Calculated properties

Task: estimate the ωB97M-V/SMD//B3LYP-D4 result for the aqueous cleavage of the Si-N bond of Si(NH2)2(OH)-NHSiH3 (a cluster model of silicon nitride) by H3PO4 (2 further explicit waters, etchant at 1 mol/L, associative path) (remark: this method missed its lab check).
Answer: electronic energy change from the isolated reactants to intermediate 3 (adduct) -146.3 kJ/mol, electronic energy change from the isolated reactants to the fourth TS (cleavage of the silicon–nitrogen bond) -104.8 kJ/mol and ΔE_elec of the product complex vs. separated reactants -112.3 kJ/mol

Task: estimate the ωB97M-V/SMD//B3LYP-D4 result for the Si(NH₂)₃-NH₂ + H₃PO₄ reaction in water (Si–N bond breaking, silicon nitride cluster model) (4 extra explicit H2O, [etchant] = 1 M, associative pathway) (remark: this method missed its lab check).
Answer: electronic energy change from the isolated reactants to intermediate 3 (adduct) -160.9 kJ/mol, electronic energy of the fourth transition state relative to the separated reactants (Si-O forms) -123.7 kJ/mol, relative electronic energy of intermediate 4 (adduct, separated reactants = 0) -193.1 kJ/mol, TS5 (H transfer) ΔEel vs. infinitely separated reactants -164.2 kJ/mol, fifth-intermediate (adduct) electronic energy referenced to the reactants at infinite separation -223.6 kJ/mol and relative electronic energy of TS6 (Si-N breaking) vs. separated reactants -161.2 kJ/mol